First-principles data

1. the aqueous equilibrium [Nb(C4H4O6)(OH)3(H2O)] ⇌ [NbO(C4H4O6)(OH)2]⁻ + H2O + H⁺, ligand, in any protonation state: L-tartrate: PBE0-D3(BJ)/SMD//B3LYP-D4 with 12 explicit outer waters (remark: the same calculation in ωB97M-V/SMD missed its lab check; the method's mean absolute error on like measurements is 2.2 log units) pKa at 25 °C 2.2
2. amorphous oxide with a metal composition of In:Ga:Zn = 1:1:2, O atom (bonded to 2 Ga and 1 Zn; 3.43 Å from the defect) at an O vacancy (charge 0; the missing O was bonded to 1 In and 2 Zn; nearest metals In at 1.8 Å, Zn at 1.8 Å, Zn at 2.2 Å, Zn at 2.8 Å and In at 3.4 Å): r²SCAN (remark: such values missed their lab check; a learned potential made the glass) quadrupole coupling C_Q of ¹⁷O 4.34 MHz, field-gradient asymmetry η 0.58
3. diamond cubic Si [Fd-3m], O_i-H_i complex, charge 0, spin 1/2, about Cs symmetry, nucleus: Si with 1 H at 1.56 Å, 1 O at 1.62 Å and 2 Si at 2.30 Å, 3.02 Å from the atom with the most spin: DD-PBE0 on HSE06 geometries (remark: this charge is never the stable one; probably depends on the cell's size) net spin on the atom (in its Voronoi cell) 0.072 electrons
4. β-Si3N4(0001) with NH2 and NH coverages of 6.0 and 6.0 nm⁻², etch step (*N)2SiF2 + COF2(g) → (*N)SiF3 + *N(COF) (COF2 breaking the Si-N back bond; once the site has reacted with 1 HF; the site also has a dative bond to *NH2), computational cell spanning 1.50 nm² in the surface plane: r2SCAN+rVV10 length of the new Si-F bond in the product 1.69 Å, length of the new N-C bond in the product 1.38 Å
5. amorphous In-Ga-Zn oxide (In:Ga:Zn = 5:1:3), O atom (bonded to 2 In and 2 Zn at 1.96 to 2.28 Å), defect-free, quenched sample 3: HSE06 on r2SCAN geometries (remark: such values missed their lab check; a learned potential made the glass; the sign means little, as η is near 1) quadrupole coupling C_Q of ¹⁷O 1.70 MHz
6. amorphous SiO2 with 4.1 OH per nm², reaction [CHO2]* + Mo(CO)6 → [CHO2]Mo(CO)5* + CO at a full inhibitor layer of HCOOH (bound by HCOOH + OH* → CHO2* + H2O; 4.1 per nm²), less one molecule per cell,, 1.45 nm² cell: r2SCAN+rVV10 (remark: not checked against measurements; from a constrained structure, not a true saddle; one patch of a glass that a learned potential made; the slab has a lower form) transition-state energy (relative to the separated reactants) 0.66 eV, activation barrier (from the adsorbed state) 1.55 eV
7. Si2N2O [Cmc21], N on O's site next to a vacancy of O, charge +1, atom: N with 2 Si at 1.61 Å, part of the defect: PBEsol ΔSCF on r2SCAN geometries (remark: such values missed their lab check) core-level N 1s binding-energy shift (relative to the perfect crystal) -2.03 eV
8. gaseous CHF2Cl⁺, doublet, cation of: chlorodifluoromethane: ωB97X-D3(BJ) F-C-H angle 120 degrees
9. amorphous In-Ga-O with In:Ga = 1:1, O atom (bonded to 1 In and 2 Ga; 2.86 Å from the defect) at an O vacancy (charge 0; the missing O was bonded to 1 In and 3 Ga; nearest metals In at 1.5 Å, Ga at 1.6 Å, Ga at 2.7 Å, Ga at 2.7 Å and Ga at 3.1 Å): r²SCAN (remark: such values missed their lab check; a learned potential made the glass; includes a lasting rearrangement of the glass; the sign means little, as η is near 1) quadrupole coupling C_Q of ¹⁷O 5.08 MHz, field-gradient asymmetry η 0.95
10. single-layer PtSe2 stacked on polar single-layer Ga2Se3 with the α-In2Se3 structure, commensurate 1×1 on 1×1 cell with the polar layer strained, its dipole moment away from PtSe2, contact on its octahedrally coordinated side: optB86b-vdW (remark: not checked against measurements) valence band maximum relative to the vacuum above -5.680 eV, conduction band minimum relative to the vacuum above -5.063 eV
11. amorphous Al2O3 with 7.2 OH per nm², reaction O-H* + MoO2Cl2 → O-MoO2Cl* + HCl at a full inhibitor layer of (dimethylamino)trimethylsilane (bound by SiMe3(NMe2) + H* → SiC3H9* + C2H7N; 2.7 per nm²), less one molecule per cell,, 1.11 nm² cell: r2SCAN+rVV10 (remark: one patch of a glass that a learned potential made; the slab has a lower form) reacting H-Cl distance at the transition state 1.56 Å, reacting Mo-O distance at the transition state 1.90 Å, reacting O-H distance at the transition state 1.20 Å, reacting Mo-Cl distance at the transition state 3.09 Å
12. gas-phase dissociative electron attachment e⁻ + Pd(allyl)(OH) → Pd(OH) + allyl⁻: ωB97M-V//ωB97X-D3(BJ) (remark: not checked against measurements; unsure, as CCSD(T) disagrees) thermochemical threshold energy at 0 K 2.02 eV
13. diamond (C), point defect Fe_C, spin magnetic moments of 1 and 0 μB in charge states +1 and 0, respectively: DD-r2SCAN mass-weighted displacement ΔQ between the charge states (+1/0) 0.20 amu^½ Å, largest displacement of an atom between the charge states (+1/0) 0.02 Å
14. a-InGaZnO4 (low density, 5.24 g/cc), Zn atom (bonded to 4 O at 1.86 to 2.12 Å), defect-free, melt-quenched sample 3: LAK on r2SCAN geometries (remark: such values missed their lab check; a learned potential made the glass) quadrupole coupling C_Q of ⁶⁷Zn 26.3 MHz
15. amorphous oxide with a metal composition of In:Ga:Zn = 1:3:2, O atom (bonded to 1 Ga and 3 Zn; 3.13 Å from the defect) at an O vacancy (charge +2; the missing O was bonded to 1 In, 1 Ga and 2 Zn; nearest metals In at 2.4 Å, Zn at 2.5 Å, Zn at 2.8 Å, Ga at 3.0 Å and Ga at 3.3 Å): r²SCAN (remark: not checked against measurements; a learned potential made the glass; without the cell's charged background, about 0.2 eV higher per unit of positive charge; with the core hole its sign may differ) initial-state O 1s binding-energy shift (relative to its element's mean in the defect-free film) 0.51 eV, initial-state O 1s binding-energy shift (relative to the same atom without the defect) 0.18 eV
16. Σ79 (11 1 6)[11-2] symmetric tilt grain boundary in bcc Ta: r²SCAN (remark: not checked against measurements) work of separation 3.97 J/m²